r2SCAN+SOC run on vacancy-ordered double perovskite cesium platinum iodide, n-type carriers (remark: The undoped crystal's own electrons and holes change the coefficient by 10 μV/K or more up to 10¹⁸ per cm³ at 600 K and up to 10¹⁹ at 900 K, and the second set's often at heavier doping and lower temperature too. Those values hang on the gap, and on giving electrons and holes the same relaxation time. r2SCAN usually makes a gap too narrow. HSE06 gives these bands a gap of 1.04 eV) finished: peak τ-scaled power factor σS²/τ at 300 K = 7.3 ×10¹⁰ W/(m K² s), peak τ-scaled power factor σS²/τ at 600 K = 19 ×10¹⁰ W/(m K² s), peak τ-scaled power factor σS²/τ at 900 K = 29 ×10¹⁰ W/(m K² s)
hybrid DFT (HSE06) run on NaSmTe2 (R-3m), electrons finished: peak τ-scaled power factor σS²/τ at 300 K = 12 ×10¹⁰ W/(m K² s), peak τ-scaled power factor σS²/τ at 600 K = 32 ×10¹⁰ W/(m K² s), peak τ-scaled power factor σS²/τ at 900 K = 57 ×10¹⁰ W/(m K² s)
HSE06+SOC run on SrCuNb2O6F (I-4m2), n-type carriers finished: peak τ-scaled power factor σS²/τ at 300 K = 11 ×10¹⁰ W/(m K² s), peak τ-scaled power factor σS²/τ at 600 K = 22 ×10¹⁰ W/(m K² s), peak τ-scaled power factor σS²/τ at 900 K = 33 ×10¹⁰ W/(m K² s)
r2SCAN+SOC run on triclinic Ca2P2O7·2H2O, holes in the valence band (remark: The holes are so heavy that they may hop rather than move in bands, which the calculation assumes) finished: peak τ-scaled power factor σS²/τ at 300 K = 6.1 ×10¹⁰ W/(m K² s), peak τ-scaled power factor σS²/τ at 600 K = 7.0 ×10¹⁰ W/(m K² s), peak τ-scaled power factor σS²/τ at 900 K = 6.6 ×10¹⁰ W/(m K² s)